Task: estimate the PBEsol result for Sc₃Zr (#11) (remark: doubtful: the average over energy may be far from the value at the Fermi level itself, and can even change the other way).
Answer: electronic DOS in a window of about ±0.4 eV centered on the Fermi energy 1.504 states/eV per atom

Task: estimate the rMS-RPBEl result for Pt₃Mg₂In (#123) (remark: doubtful: it includes the strain energy of another functional's geometry).
Answer: E_form -0.68 eV per atom

Task: estimate the SevenNet-l3i5 (machine-learned potential) result for Ni₂AlSi₂ (#164).
Answer: E_form -0.48 eV per atom

Task: estimate the PBEsol result for Li2TaNbO4 (P-3m1) (2 + 2 superlattice).
Answer: V/N 9.4 Å3/atom

Task: estimate the MS-B86bl result for TaMnNi2 (I4/mmm).
Answer: V/N 12.5 Å3/atom

Task: estimate the HSEsol result for Hg₂Mg₄S₂Te₃Se (#8).
Answer: calculated energy band gap 1.01 eV

Task: estimate the MACE-MPA-0 (machine-learned potential) result for In₂Ga₂PN₂Sb (#5) (1:1 superlattice).
Answer: bulk modulus 73 GPa

Q: What does r2SCAN give for FrKAg₂Te₂ (#164)?
A: The bulk modulus is 26 GPa.